rhombohedral Cl8NaV3 (space group R-3m) by r2SCAN+U+rVV10 -> magnetisation 0.35 T, spin polarisation at Fermi level 100 %
monoclinic CF5MnO3Sr2 (space group P21/c) by r2SCAN+U -> magnetisation 0.29 T
tetragonal CoCuF6K2 (space group P4/mmm) by r2SCAN+U -> magnetisation 0.18 T, spin polarisation at Fermi level 100 %
hexagonal C2Cr3Ga (space group P63/mmc) by r²SCAN -> magnetisation 0.41 T, spin polarisation at Fermi level -13 %
monoclinic F6NpRb3 (space group P21/c) by r²SCAN -> magnetisation 0.21 T
tetragonal ScSi2Zr2 (space group P4/mbm) by r²SCAN -> magnetisation 0.10 T, spin polarisation at Fermi level 13 %
Ni2RhPt8 (space group P-1) by r²SCAN -> magnetisation 0.40 T, spin polarisation at Fermi level -17 %
trigonal Cl6KNbRb (space group P-31c) by r2SCAN+rVV10 -> magnetisation 0.040 T